First-principles data

monoclinic GeSi3O8 in #5, +1.6% (001) biaxial strain by GW (G₀W₀@PBEsol) → calculated E_gap 8.24 eV